gaseous HfF2Cl2, name: dichlorodifluorohafnium by ωB97X-D3(BJ) -> zero-point energy 0.174 eV, lowest harmonic wavenumber 98 cm-1, highest harmonic wavenumber 670 cm-1
otherwise H-passivated Si(001)-2×1 surface, reaction NH3(g) → NH2* + H* (dissociative adsorption) at neighbouring atoms of two dimers in one row (bare Si and bare Si), slab model with a 2.36 nm² lateral cell by transition-state theory on rev-vdW-DF2//r2SCAN+rVV10 (remark: r2SCAN+rVV10 missed its lab check on barriers) -> log10 of the rate constant of crossing the barrier in s⁻¹ (from the adsorbed state, 400 °C) 10.8, log10 of the rate constant of crossing the barrier in s⁻¹ (from the adsorbed state, 600 °C) 11.3, log10 of the rate constant of crossing the barrier in s⁻¹ (from the adsorbed state, 800 °C) 11.5, log10 of the rate constant of crossing the barrier in s⁻¹ (from the adsorbed state, 1000 °C) 11.7